Within r2SCAN with HSE06 band edges, interstitial Au in ScAl7N8 (space group Cm) (an ordered alloy, in the growth that favours it most, with chemical potentials relative to the elements of 0 eV for Au) (remark: a lower state may be missing; the defect may not keep this charge in a larger cell; an unsure finite-size correction; not checked against measurements) is found to have a charge-state +5 formation energy (E<sub>F</sub> at the VB maximum) of 3.45 eV and a charge-state +4 formation energy (E<sub>F</sub> at the VB maximum) of 2.80 eV. Within r2SCAN with HSE06 band edges, interstitial Ag in Aurivillius-phase SrBi2Ta2O9 (space group Cmc21) (in the growth that favours it most, with chemical potentials relative to the elements of 0 eV for Ag) (remark: a lower state may be missing; not checked against measurements) is found to have a charge-state +3 formation energy (E<sub>F</sub> at the VB maximum) of -2.52 eV, a charge-state +2 formation energy (E<sub>F</sub> at the VB maximum) of -1.33 eV, a charge-state +1 formation energy (E<sub>F</sub> at the VB maximum) of -0.11 eV and a midgap formation energy of 1.77 eV. Within r2SCAN with HSE06 band edges, Mg on Ti's site in rhombohedral BaTiO3 (space group R3m) (in the growth that favours it most, with chemical potentials relative to the elements of -4.85 eV for Mg and -8.9 eV for Ti) (remark: not checked against measurements) is found to have a charge-state 0 formation energy (E<sub>F</sub> at the VB maximum) of 2.40 eV, a charge-state -2 formation energy (E<sub>F</sub> at the VB maximum) of 3.65 eV and a midgap formation energy of -0.31 eV. Pd at the Zn position (Pd<sub>Zn</sub>) in MgZnSe<sub>2</sub> (space group P-4m2, no. 115) (an ordered alloy, in the growth that favours it most, with chemical potentials relative to the elements of -0.26 eV for Pd and -1.15 eV for Zn) was studied in r2SCAN+rVV10 with HSE06 band edges (remark: not checked against measurements), where its charge-state +2 formation energy (E<sub>F</sub> at the VB maximum) equals 1.20 eV, its charge-state +1 formation energy (E<sub>F</sub> at the VB maximum) equals 1.07 eV, its charge-state 0 formation energy (E<sub>F</sub> at the VB maximum) equals 1.69 eV, its charge-state -1 formation energy (E<sub>F</sub> at the VB maximum) equals 3.38 eV, its charge-state -2 formation energy (E<sub>F</sub> at the VB maximum) equals 6.13 eV and its midgap formation energy equals 1.69 eV.